Calculated properties

calcite-type gallium orthoborate by GW (G0W0@PBE) => theoretical bandgap energy 6.57 eV
SnSi5Ge6 (space group Cm), +1.2% uniaxial strain along [100] by PBE => lattice constant a 13.53 angstrom, b lattice parameter 4.029 angstrom, c 11.42 angstrom, density 4.108 g/cm^3, average nearest-neighbor distance ⟨d<sub>NN</sub>⟩ 2.449 angstrom, smallest first-neighbour distance of tin 2.598 angstrom